Relaxed structures from a DFT study of the aqueous equilibrium [Zr(OH)2(H2O)6]²⁺ + C6H5NO2 ⇌ [Zr(C6H4NO2)(OH)(H2O)5]²⁺ + 2 H2O; ligand, in any protonation state: picolinate

They can include metastable forms and fragments. Learned potentials proposed many of the starting structures.

A dissolved species (6 C, 15 H, 1 N, 8 O and 1 Zr atoms, charge +2, singlet), relaxed in B3LYP-D4 in a continuum of water:
31
pbc="F F F"
Zr 0.045 0.962 -0.546
N 0.299 -0.998 0.854
C 1.138 -2.025 0.655
C 1.245 -3.081 1.562
C 0.46 -3.071 2.713
C -0.414 -2.001 2.92
C -0.462 -0.989 1.966
C -1.362 0.205 2.101
O -1.247 1.051 1.121
O -2.123 0.351 3.053
H 1.738 -1.997 -0.253
H 1.942 -3.895 1.355
H 0.525 -3.882 3.442
H -1.051 -1.939 3.803
O -0.926 -0.792 -1.672
O -2.079 1.656 -1.294
O 1.716 -0.187 -1.607
O 0.35 1.925 -2.592
O 1.713 1.504 0.371
O -0.228 3.231 -0.226
H -0.495 -1.655 -1.788
H -1.433 -0.625 -2.484
H -2.316 1.565 -2.232
H -2.831 1.316 -0.782
H 2.601 0.214 -1.574
H 1.603 -0.569 -2.493
H 0.523 1.378 -3.376
H -0.2 2.671 -2.883
H 1.771 2.254 0.98
H -1.02 3.615 -0.639
H 0.518 3.81 -0.455

A dissolved species (6 C, 15 H, 1 N, 8 O and 1 Zr atoms, charge +2, singlet), relaxed in B3LYP-D4 in a continuum of water:
31
pbc="F F F"
Zr -1.763 0.928 0.934
N 1.828 -0.594 -0.811
C 3.05 -0.471 -1.348
C 3.817 -1.609 -1.58
C 3.298 -2.857 -1.231
C 2.023 -2.948 -0.658
C 1.293 -1.786 -0.461
C -0.091 -1.744 0.136
O -0.695 -0.628 -0.054
O -0.542 -2.711 0.753
H 3.382 0.542 -1.577
H 4.807 -1.507 -2.025
H 3.884 -3.762 -1.401
H 1.591 -3.906 -0.371
O -0.754 1.304 2.58
O -2.223 1.246 -1.295
O -2.351 -1.019 2.014
O 0.418 1.862 -0.063
O -3.7 1.245 1.244
O -1.96 3.251 0.862
H 1.272 0.265 -0.621
H -0.118 1.995 2.814
H -2.701 2.047 -1.568
H -1.512 1.112 -1.944
H -1.897 -1.831 1.687
H -3.289 -1.235 2.139
H 0.944 2.386 0.564
H 0.288 2.44 -0.834
H -4.417 0.598 1.151
H -2.7 3.604 0.34
H -1.181 3.78 0.621

A dissolved species (6 C, 13 H, 1 N, 7 O and 1 Zr atoms, charge +2, singlet), relaxed in B3LYP-D4 in a continuum of water:
28
pbc="F F F"
Zr 1.439 0.963 1.616
N -0.97 -1.125 -0.739
C -2.232 -1.452 -1.056
C -2.497 -2.073 -2.272
C -1.435 -2.338 -3.137
C -0.132 -1.979 -2.773
C 0.086 -1.364 -1.548
C 1.465 -0.95 -1.079
O 1.512 -0.452 0.11
O 2.428 -1.119 -1.815
H -2.997 -1.204 -0.32
H -3.523 -2.339 -2.526
H -1.617 -2.824 -4.097
H 0.717 -2.174 -3.427
O 0.545 2.208 -0.089
O 3.199 1.796 1.526
O 1.649 -0.259 3.121
O 0.745 2.729 2.807
O -0.838 0.486 1.748
H 1.132 -0.914 3.61
H 3.645 2.532 1.083
H -0.198 2.923 2.942
H -1.16 0.011 2.533
H 0.048 1.779 -0.806
H -1.494 1.177 1.554
H -0.813 -0.659 0.17
H 0.088 3.043 0.107
H 1.211 3.581 2.758

A dissolved species (6 C, 13 H, 1 N, 7 O and 1 Zr atoms, charge +2, singlet), relaxed in B3LYP-D4 in a continuum of water:
28
pbc="F F F"
Zr 0.787 -0.393 -0.793
N -0.745 0.792 0.557
C -0.466 1.889 1.278
C -1.449 2.562 2.005
C -2.757 2.078 1.985
C -3.048 0.942 1.225
C -2.015 0.336 0.52
C -2.222 -0.852 -0.377
O -1.146 -1.196 -1.028
O -3.303 -1.416 -0.484
H 0.568 2.236 1.271
H -1.18 3.452 2.574
H -3.545 2.582 2.549
H -4.056 0.531 1.165
O 1.96 0.219 1.013
O 3.003 -0.726 -1.264
O 1.083 -2.367 0.293
O 0.79 -1.666 -2.662
O 0.933 1.181 -1.861
H 1.691 -0.009 1.919
H 2.924 0.095 0.96
H 3.382 -1.62 -1.202
H 3.352 -0.332 -2.081
H 0.704 -3.193 -0.051
H 1.904 -2.599 0.758
H 0.061 -2.298 -2.781
H 1.6 -2.09 -2.991
H 1.189 1.86 -2.496

A dissolved species with 12 outer waters (6 C, 37 H, 1 N, 19 O and 1 Zr atoms, charge +2, singlet), relaxed in B3LYP-D4 in a continuum of water:
64
pbc="F F F"
Zr -0.107 0.663 0.084
N -1.104 1.756 1.984
C -0.453 2.476 2.908
C -1.121 3.112 3.957
C -2.507 2.991 4.052
C -3.187 2.248 3.084
C -2.447 1.655 2.067
C -3.074 0.87 0.953
O -2.23 0.437 0.076
O -4.292 0.683 0.897
H 0.629 2.539 2.805
H -0.549 3.689 4.685
H -3.054 3.473 4.865
H -4.27 2.128 3.104
O 1.475 0.759 1.583
O 1.817 0.045 -1.015
O -0.039 -1.464 0.769
O -0.728 -0.265 -1.906
O 0.248 2.389 -0.7
H 1.555 0.168 2.399
H 2.36 1.111 1.325
H 2.115 -0.882 -0.87
H 1.97 0.318 -1.962
H -0.794 -2.084 0.523
H 0.807 -1.939 0.605
H -1.596 -0.784 -1.975
H -0.047 -0.836 -2.298
H 1.015 2.861 -1.113
O 2.465 -2.399 0.103
H 2.731 -3.152 -0.446
H 3.29 -2.052 0.535
O -3.132 -3.082 -4.482
H -2.759 -2.611 -5.244
H -2.673 -3.937 -4.477
O 2.001 -3.343 2.821
H 1.201 -3.882 2.919
H 2.1 -3.209 1.857
O -0.439 1.619 -4.008
H -0.811 1.251 -4.824
H -0.728 1.009 -3.298
O 4.534 -1.327 1.457
H 5.352 -1.189 0.954
H 4.229 -0.431 1.675
O 2.545 3.396 -1.777
H 2.561 2.686 -2.456
H 3.087 3.034 -1.048
O -2.071 -2.998 0.14
H -2.408 -2.628 -0.716
H -1.839 -3.921 -0.047
O -2.88 -1.717 -2.112
H -2.972 -2.203 -2.967
H -3.749 -1.271 -1.932
O 3.661 1.742 0.313
H 3.402 1.04 -0.315
H 4.603 1.604 0.496
O 1.621 -0.772 3.677
H 1.765 -1.716 3.408
H 2.362 -0.555 4.264
O -5.2 -0.505 -1.414
H -5.476 0.21 -2.007
H -4.902 -0.054 -0.587
O 2.172 1.153 -3.419
H 1.265 1.314 -3.786
H 2.699 0.777 -4.139

A dissolved species with 12 outer waters (6 C, 37 H, 1 N, 19 O and 1 Zr atoms, charge +2, singlet), relaxed in B3LYP-D4 in a continuum of water:
64
pbc="F F F"
Zr -0.914 0.166 -0.512
N -2.197 1.61 0.871
C -1.76 2.762 1.398
C -2.586 3.577 2.173
C -3.901 3.176 2.411
C -4.355 1.976 1.857
C -3.471 1.228 1.087
C -3.853 -0.061 0.41
O -2.901 -0.564 -0.315
O -4.966 -0.561 0.539
H -0.723 3.033 1.196
H -2.193 4.509 2.581
H -4.568 3.79 3.02
H -5.375 1.621 2.008
O 0.438 0.859 1.015
O 1.117 -0.318 -1.396
O -0.506 -1.766 0.511
O -1.289 -1.109 -2.33
O -0.929 1.702 -1.765
H 0.282 0.612 1.977
H 1.425 1.007 0.92
H 1.691 -0.851 -0.79
H 1.658 0.426 -1.78
H -1.047 -2.592 0.334
H 0.454 -2.017 0.591
H -1.979 -1.837 -2.345
H -0.484 -1.458 -2.744
H -0.755 1.733 -2.717
O -2.871 -4.775 -4.448
H -2.107 -5.368 -4.368
H -2.737 -4.316 -5.292
O 1.046 3.636 -1.23
H 1.296 3.757 -0.289
H 0.26 3.046 -1.234
O -2.022 -3.876 0.058
H -2.435 -3.686 -0.819
H -1.536 -4.706 -0.059
O 2.842 -0.675 2.862
H 3.614 -0.87 3.414
H 3.046 0.166 2.382
O -3.068 -3.068 -2.345
H -3.011 -3.683 -3.121
H -3.992 -2.777 -2.296
O 2.534 1.723 -2.389
H 2.055 2.506 -1.998
H 2.517 1.845 -3.35
O 2.989 1.446 1.197
H 2.819 2.404 1.332
H 3.659 1.367 0.472
O 2.15 -1.969 0.498
H 2.662 -2.789 0.299
H 2.493 -1.612 1.349
O 3.58 -4.248 -0.061
H 4.145 -4.16 -0.845
H 3.022 -5.019 -0.249
O 1.968 4.009 1.415
H 2.472 4.825 1.56
H 1.272 4.019 2.092
O 0.299 0.126 3.529
H 1.202 -0.271 3.494
H -0.305 -0.621 3.665
O 4.745 1.241 -0.871
H 5.042 0.33 -1.014
H 4.039 1.392 -1.545

A dissolved species with 12 outer waters (6 C, 39 H, 1 N, 20 O and 1 Zr atoms, charge +2, singlet), relaxed in B3LYP-D4 in a continuum of water:
67
pbc="F F F"
Zr 0.512 -0.217 0.05
N 0.644 -2.241 1.378
C 1.34 -3.342 1.065
C 1.355 -4.471 1.885
C 0.616 -4.46 3.068
C -0.118 -3.317 3.39
C -0.074 -2.234 2.518
C -0.837 -0.964 2.76
O -0.658 -0.065 1.861
O -1.575 -0.829 3.746
H 1.899 -3.327 0.131
H 1.94 -5.342 1.587
H 0.608 -5.33 3.729
H -0.719 -3.254 4.297
O -0.155 -1.936 -1.322
O -1.711 -0.03 -0.506
O 2.402 -1.147 -0.828
O 0.801 0.695 -1.971
O 2.074 0.428 1.128
O 0.043 2.022 0.264
H 0.474 -2.541 -1.77
H -0.921 -2.464 -0.98
H -1.921 0.08 -1.446
H -2.377 0.503 0.011
H 3.165 -1.25 -0.241
H 2.428 -1.854 -1.524
H 1.069 0.122 -2.734
H 0.072 1.27 -2.334
H 1.997 1.131 1.811
H -0.729 2.43 -0.204
H 0.815 2.642 0.149
O -0.696 3.058 2.807
H -0.521 2.673 1.919
H -0.847 4.002 2.646
O -1.247 2.034 -3.064
H -1.7 2.505 -2.322
H -1.04 2.71 -3.727
O -3.539 1.416 0.783
H -4.459 1.144 0.65
H -3.394 1.461 1.772
O 4.016 1.687 -0.335
H 4.025 1.328 -1.235
H 3.366 1.122 0.157
O -1.599 -0.489 -4.216
H -1.927 -1.103 -3.54
H -1.606 0.393 -3.781
O -2.968 1.576 3.4
H -2.204 2.187 3.285
H -2.536 0.711 3.59
O 1.94 -2.89 -2.761
H 1.742 -2.271 -3.506
H 2.404 -3.659 -3.123
O 2.188 3.628 0.163
H 2.933 3.063 -0.166
H 2.224 4.457 -0.337
O 2.124 2.669 2.853
H 2.254 3.191 2.035
H 1.182 2.825 3.068
O -2.191 3.159 -0.789
H -2.325 4.106 -0.636
H -2.832 2.679 -0.209
O -2.342 -2.904 -0.106
H -2.558 -1.959 -0.008
H -3.069 -3.273 -0.63
O 1.112 -0.803 -4.234
H 1.506 -0.388 -5.016
H 0.128 -0.751 -4.356

A dissolved species with 12 outer waters (6 C, 39 H, 1 N, 20 O and 1 Zr atoms, charge +2, singlet), relaxed in B3LYP-D4 in a continuum of water:
67
pbc="F F F"
Zr 0.28 -0.314 0.507
N 0.41 -2.381 1.809
C 1.252 -3.397 1.589
C 1.271 -4.535 2.4
C 0.384 -4.62 3.472
C -0.5 -3.562 3.696
C -0.452 -2.466 2.84
C -1.361 -1.281 2.984
O -1.167 -0.357 2.113
O -2.221 -1.228 3.874
H 1.932 -3.294 0.745
H 1.978 -5.337 2.181
H 0.376 -5.497 4.123
H -1.219 -3.576 4.516
O -0.252 -2.053 -0.907
O -1.77 0.001 -0.411
O 2.183 -1.247 -0.242
O 0.834 0.804 -1.404
O 1.719 0.245 1.83
O -0.14 1.858 0.912
H 0.413 -2.396 -1.566
H -1.099 -1.962 -1.37
H -1.875 0.154 -1.383
H -2.536 0.43 0.053
H 3.036 -0.784 -0.028
H 2.248 -1.683 -1.126
H 0.918 0.283 -2.243
H 0.251 1.574 -1.65
H 1.488 0.927 2.477
H -0.929 2.349 0.561
H 0.622 2.502 0.91
O -1.874 0.424 -3.111
H -2.723 0.414 -3.578
H -1.624 1.373 -3.008
O -0.814 2.76 -2.248
H -0.47 3.547 -2.695
H -1.371 3.077 -1.492
O 1.913 3.575 0.887
H 2.467 3.226 0.148
H 1.637 4.459 0.604
O 3.249 2.205 -1.077
H 3.59 2.58 -1.902
H 2.452 1.682 -1.321
O -2.572 5.637 1.319
H -2.429 6.42 0.763
H -1.934 5.736 2.043
O -3.927 0.889 3.427
H -4.789 0.651 3.799
H -3.332 0.125 3.635
O -3.869 1.222 0.751
H -3.945 1.088 1.736
H -4.735 1.002 0.378
O 4.188 0.27 0.71
H 4.085 1.005 0.069
H 3.417 0.391 1.317
O 1.751 -2.513 -2.552
H 1.466 -1.875 -3.242
H 2.084 -3.333 -2.992
O 0.655 -0.389 -3.852
H -0.312 -0.202 -3.795
H 0.99 0.154 -4.581
O 2.695 -4.826 -3.65
H 3.502 -4.709 -4.178
H 2.073 -5.263 -4.253
O -2.235 3.265 -0.021
H -2.968 2.662 0.241
H -2.367 4.118 0.456

A dissolved species (6 C, 13 H, 1 N, 7 O and 1 Zr atoms, charge +2, singlet), relaxed in B3LYP-D4 in a continuum of water:
28
pbc="F F F"
Zr -1.988 1.109 1.326
N 0.93 -1.589 -1.2
C 1.419 -2.47 -2.084
C 2.796 -2.628 -2.199
C 3.635 -1.861 -1.39
C 3.087 -0.949 -0.479
C 1.708 -0.828 -0.399
C 1.001 0.114 0.541
O -0.277 0.061 0.493
O 1.671 0.851 1.275
H 0.691 -3.026 -2.675
H 3.194 -3.345 -2.917
H 4.719 -1.969 -1.464
H 3.714 -0.336 0.167
O -2.546 -0.292 2.561
O -3.117 2.613 1.862
O -3.305 0.124 -0.191
O -1.485 2.346 -0.524
O -0.345 2.017 2.5
H -3.119 3.578 1.793
H -2.588 -1.254 2.645
H -2.093 3.016 -0.878
H -3.226 0.296 -1.145
H -0.332 2.972 2.679
H -3.618 -0.789 -0.081
H 0.557 1.734 2.172
H -0.999 1.974 -1.279
H -0.086 -1.471 -1.11

A dissolved species (6 C, 15 H, 1 N, 8 O and 1 Zr atoms, charge +2, singlet), relaxed in B3LYP-D4 in a continuum of water:
31
pbc="F F F"
Zr 0.848 1.445 0.082
N -0.816 -2.055 -0.247
C -1.05 -3.094 -1.06
C -1.682 -4.234 -0.574
C -2.06 -4.269 0.769
C -1.8 -3.169 1.593
C -1.168 -2.054 1.057
C -0.858 -0.826 1.887
O -0.319 0.156 1.252
O -1.134 -0.823 3.083
H -0.718 -2.983 -2.093
H -1.869 -5.073 -1.244
H -2.557 -5.151 1.178
H -2.082 -3.165 2.645
O 0.472 0.021 -1.308
O 1.822 3.582 0.514
O -0.649 2.772 1.289
O -0.184 2.773 -1.531
O 2.418 0.827 1.083
O 2.609 1.899 -1.522
H -0.316 -1.211 -0.669
H 0.844 -0.033 -2.201
H 2.612 3.722 -0.034
H 1.279 4.38 0.399
H -1.453 2.316 1.59
H -0.931 3.636 0.945
H -0.086 3.739 -1.487
H -0.063 2.527 -2.463
H 3.35 1.091 1.101
H 2.303 2.089 -2.424
H 3.237 1.163 -1.609

A dissolved species (6 C, 15 H, 1 N, 8 O and 1 Zr atoms, charge +2, singlet), relaxed in B3LYP-D4 in a continuum of water:
31
pbc="F F F"
Zr 0.499 -0.859 0.521
N -0.268 0.908 -0.864
C 0.25 2.144 -0.917
C -0.248 3.118 -1.784
C -1.316 2.799 -2.622
C -1.854 1.511 -2.566
C -1.302 0.598 -1.676
C -1.802 -0.814 -1.544
O -1.147 -1.513 -0.671
O -2.741 -1.238 -2.212
H 1.085 2.358 -0.252
H 0.206 4.11 -1.793
H -1.726 3.541 -3.31
H -2.688 1.207 -3.199
O -1.312 -1.192 1.933
O 1.647 -1.486 2.371
O 2.363 0.472 0.538
O 1.696 -1.477 -0.935
O 0.312 -3.154 0.838
O 0.203 1.024 1.903
H 3.179 0.093 0.171
H 0.419 0.878 2.84
H 1.24 -2.085 3.02
H -0.335 -3.555 0.231
H 1.45 -2.249 -1.467
H -1.171 -1.134 2.892
H 1.138 -3.65 0.711
H -0.684 1.423 1.901
H 2.166 -0.834 2.87
H -1.864 -1.977 1.783
H 2.607 1.036 1.29

A dissolved species (6 C, 13 H, 1 N, 7 O and 1 Zr atoms, charge +2, singlet), relaxed in B3LYP-D4 in a continuum of water:
28
pbc="F F F"
Zr 0.715 -0.943 0.046
N -0.416 1.124 0.238
C -0.905 1.646 1.373
C -1.489 2.913 1.41
C -1.569 3.657 0.233
C -1.05 3.116 -0.946
C -0.476 1.851 -0.898
C 0.163 1.197 -2.09
O 0.15 1.703 -3.205
O 0.735 0.06 -1.806
H -0.826 1.035 2.272
H -1.872 3.299 2.355
H -2.023 4.651 0.233
H -1.075 3.661 -1.89
O 1.185 -2.924 1.105
O -0.88 -1.297 1.575
O 2.244 -1.959 -1.277
O 2.101 -0.196 1.123
O -0.757 -2.276 -1.061
H 2.435 -2.908 -1.2
H 2.87 -0.045 1.684
H -1.824 -1.158 1.386
H 2.098 -3.065 1.41
H -1.24 -3.006 -0.64
H -0.806 -2.118 2.091
H 0.899 -3.756 0.691
H 2.224 -1.741 -2.224
H -0.61 -2.525 -1.989

A dissolved species with 12 outer waters (6 C, 37 H, 1 N, 19 O and 1 Zr atoms, charge +2, singlet), relaxed in B3LYP-D4 in a continuum of water:
64
pbc="F F F"
Zr 1.039 0.524 0.045
N 0.09 2.714 0.065
C -0.232 3.395 1.172
C -0.757 4.687 1.115
C -0.955 5.283 -0.131
C -0.606 4.574 -1.284
C -0.078 3.295 -1.139
C 0.383 2.46 -2.3
O 0.266 2.835 -3.463
O 0.92 1.331 -1.946
H -0.071 2.891 2.125
H -1.005 5.208 2.04
H -1.37 6.29 -0.206
H -0.728 4.999 -2.28
O 1.452 -1.315 1.295
O -0.592 0.471 1.479
O 2.676 -0.542 -1.105
O 2.468 1.389 1.036
O -0.277 -1.024 -0.929
H 2.765 -1.5 -0.889
H 3.323 1.116 1.448
H -1.496 0.855 1.234
H 2.022 -1.285 2.105
H -0.861 -1.61 -0.374
H -0.754 -0.318 2.066
H 1.688 -2.13 0.794
H 2.617 -0.506 -2.097
H 0.074 -1.599 -1.658
O -4.175 -1.002 0.847
H -3.476 -1.65 0.608
H -4.986 -1.243 0.34
O 3.008 -1.298 3.51
H 2.572 -0.931 4.296
H 3.306 -2.183 3.776
O -2.942 1.4 0.832
H -3.474 0.567 0.74
H -2.908 1.79 -0.055
O 2.138 -0.449 -3.73
H 2.761 -0.184 -4.451
H 1.602 0.335 -3.502
O 2.251 -3.179 -0.532
H 2.861 -3.931 -0.511
H 1.739 -3.245 -1.37
O -1.892 -2.561 0.544
H -1.86 -3.517 0.388
H -1.606 -2.419 1.479
O -1.287 -1.6 3.005
H -0.754 -1.94 3.739
H -2.19 -1.391 3.365
O -3.859 -1.013 3.574
H -4.103 -0.972 2.616
H -3.994 -0.113 3.908
O -6.501 -1.573 -0.514
H -6.392 -1.621 -1.477
H -6.892 -2.428 -0.272
O 4.737 0.448 2.216
H 4.252 -0.19 2.785
H 5.177 1.055 2.83
O 0.809 -2.634 -2.815
H 0.24 -3.114 -3.435
H 1.294 -1.953 -3.341
O 3.87 0.28 -5.718
H 3.871 -0.331 -6.472
H 4.794 0.303 -5.422

A dissolved species with 12 outer waters (6 C, 37 H, 1 N, 19 O and 1 Zr atoms, charge +2, singlet), relaxed in B3LYP-D4 in a continuum of water:
64
pbc="F F F"
Zr 0.638 0.634 0.334
N -0.508 2.734 0.364
C -0.958 3.368 1.455
C -1.618 4.597 1.376
C -1.818 5.179 0.125
C -1.333 4.525 -1.011
C -0.678 3.31 -0.844
C -0.058 2.549 -1.979
O -0.146 2.93 -3.149
O 0.586 1.492 -1.61
H -0.79 2.878 2.414
H -1.967 5.078 2.29
H -2.336 6.136 0.033
H -1.447 4.945 -2.011
O 1.028 -1.427 1.015
O -0.819 0.456 1.977
O 2.562 0.115 -0.698
O 1.863 1.482 1.662
O -1.072 -0.444 -0.617
H 3.149 -0.519 -0.258
H 1.587 1.846 2.517
H -1.785 0.682 1.804
H 1.893 -1.658 1.46
H -1.504 -1.144 -0.06
H -0.825 -0.385 2.516
H 0.762 -2.2 0.447
H 2.511 -0.145 -1.67
H -0.804 -0.897 -1.471
O 2.275 -0.577 -3.226
H 2.98 -1.086 -3.654
H 2.074 0.19 -3.832
O 4.356 0.454 2.08
H 4.72 0.848 2.887
H 3.488 0.908 1.932
O -0.136 -1.798 -2.691
H -0.663 -1.942 -3.514
H 0.724 -1.4 -2.964
O -4.451 -1.258 0.518
H -3.645 -1.824 0.539
H -4.686 -1.185 -0.419
O -2.043 -2.544 0.851
H -1.381 -3.109 0.4
H -1.684 -2.385 1.754
O -1.001 -1.832 3.333
H -0.13 -2.167 3.679
H -1.6 -1.805 4.095
O 0.18 -3.435 -0.555
H 0.705 -4.238 -0.689
H 0.099 -2.993 -1.437
O 1.406 -2.64 4.277
H 1.47 -3.594 4.44
H 2.12 -2.444 3.627
O -3.326 1.042 1.462
H -3.831 1.332 2.238
H -3.794 0.233 1.128
O 1.541 1.475 -4.805
H 0.934 2.017 -4.244
H 2.258 2.078 -5.055
O -1.594 -2.183 -4.983
H -2.104 -3.008 -4.984
H -2.256 -1.488 -5.125
O 3.265 -1.981 2.312
H 3.845 -2.658 1.931
H 3.774 -1.124 2.286

A dissolved species with 12 outer waters (6 C, 39 H, 1 N, 20 O and 1 Zr atoms, charge +2, singlet), relaxed in B3LYP-D4 in a continuum of water:
67
pbc="F F F"
Zr -0.1 0.308 -0.394
N -0.735 1.908 -2.144
C -0.224 3.127 -2.339
C -0.575 3.91 -3.442
C -1.477 3.401 -4.376
C -2.007 2.124 -4.173
C -1.614 1.42 -3.039
C -2.135 0.056 -2.693
O -1.815 -0.329 -1.504
O -2.795 -0.627 -3.481
H 0.488 3.484 -1.595
H -0.139 4.904 -3.557
H -1.767 3.989 -5.25
H -2.718 1.678 -4.87
O -1.665 -0.274 1.17
O 1.216 -0.34 1.326
O 1.566 1.845 -0.277
O 1.167 -0.216 -1.87
O -0.192 -2.025 -0.321
O -0.832 2.161 0.685
H 2.45 1.641 -0.658
H -0.272 2.801 1.18
H 0.987 -1.184 1.826
H -0.673 -2.4 -1.096
H 1.166 -1.097 -2.306
H -1.528 0.019 2.109
H 0.691 -2.473 -0.307
H -1.787 2.259 0.927
H 2.168 -0.473 1.056
H -1.973 -1.217 1.22
H 1.661 2.467 0.483
O 1.357 -2.742 -3.089
H 0.407 -2.976 -3.027
H 1.746 -3.07 -2.253
O 1.215 1.297 3.578
H 1.894 1.041 4.221
H 1.342 0.707 2.798
O 3.681 -0.979 0.496
H 3.901 -0.387 -0.264
H 4.449 -0.978 1.086
O 2.272 -3.17 -0.429
H 2.468 -3.98 0.064
H 2.881 -2.479 -0.075
O -1.355 0.396 3.771
H -1.972 1.052 4.128
H -0.45 0.785 3.859
O -1.482 -2.322 4.073
H -1.629 -2.658 4.969
H -1.51 -1.337 4.13
O -1.405 -3.09 -2.596
H -2.032 -2.427 -2.949
H -1.89 -3.929 -2.574
O -2.376 -2.862 1.484
H -1.565 -3.121 1.013
H -2.128 -2.859 2.434
O 0.886 -2.545 2.718
H 0.056 -2.55 3.254
H 0.802 -3.294 2.109
O 3.619 0.69 -1.617
H 4.126 0.96 -2.396
H 2.759 0.294 -1.936
O 1.221 3.413 1.888
H 1.497 4.306 2.142
H 1.333 2.827 2.674
O -3.482 1.958 1.042
H -3.278 1.005 1.093
H -3.896 2.172 1.893

A dissolved species with 12 outer waters (6 C, 39 H, 1 N, 20 O and 1 Zr atoms, charge +2, singlet), relaxed in B3LYP-D4 in a continuum of water:
67
pbc="F F F"
Zr 0.133 0.18 -0.65
N -0.679 2.149 -1.769
C -0.144 3.374 -1.684
C -0.651 4.456 -2.407
C -1.749 4.258 -3.243
C -2.309 2.981 -3.326
C -1.745 1.959 -2.571
C -2.279 0.555 -2.576
O -1.64 -0.259 -1.819
O -3.262 0.243 -3.264
H 0.71 3.497 -1.021
H -0.181 5.435 -2.306
H -2.166 5.085 -3.821
H -3.171 2.771 -3.959
O -1.596 -0.392 0.832
O 1.333 -0.656 1.003
O 1.992 1.445 -0.529
O 1.141 -0.095 -2.401
O 0.046 -2.038 -0.813
O -0.221 1.864 0.94
H 2.411 1.753 -1.372
H -0.12 1.521 1.851
H 0.858 -1.312 1.587
H -0.728 -2.565 -1.135
H 0.84 -0.826 -2.959
H -1.389 -0.143 1.755
H 0.746 -2.67 -0.486
H -1.161 2.184 0.895
H 1.802 -0.045 1.634
H -1.877 -1.343 0.885
H 2.173 2.111 0.178
O 1.847 -3.822 -0.022
H 2.132 -3.754 0.922
H 2.663 -3.756 -0.541
O -0.417 0.342 3.373
H -0.968 0.531 4.147
H -0.236 -0.625 3.391
O 2.363 0.85 2.967
H 2.494 1.737 2.561
H 1.473 0.864 3.373
O 0.086 -2.296 2.715
H -0.648 -2.733 2.234
H 0.82 -2.945 2.811
O 2.746 1.907 -3.082
H 2.181 1.09 -3.078
H 3.634 1.607 -3.329
O -2.07 -3.571 -1.451
H -2.776 -3.166 -2.027
H -1.884 -4.447 -1.821
O -2.191 -3.003 1.207
H -2.242 -3.359 0.286
H -3.037 -3.218 1.628
O 2.473 -3.602 2.651
H 2.815 -4.365 3.139
H 3.058 -2.834 2.887
O 3.974 -1.417 3.278
H 3.455 -0.589 3.169
H 4.729 -1.32 2.679
O 2.624 3.172 1.474
H 1.991 3.888 1.646
H 3.49 3.605 1.407
O -2.875 2.255 0.638
H -2.924 1.281 0.622
H -3.4 2.517 1.41
O -3.942 -2.413 -3.008
H -3.724 -1.45 -3.092
H -4.828 -2.439 -2.616
